r²SCAN run on Zr2PtGa in P21/m finished: Zr 4d partial density of states at the Fermi level per eV per Zr atom = 1.25, Pt 5d partial density of states at the Fermi level per eV per Pt atom = 0.26, Ga 4s partial density of states at the Fermi level per eV per Ga atom = 0.024, Ga 4p partial density of states at the Fermi level per eV per Ga atom = 0.29
r2SCAN+U shifted to the HSE06 gap run on K5Ti3F14 in P4/mnc finished: real part of the refractive index at 589 nm with the electric field perpendicular to c = 1.49, index of refraction along c at a wavelength of 589 nm = 1.47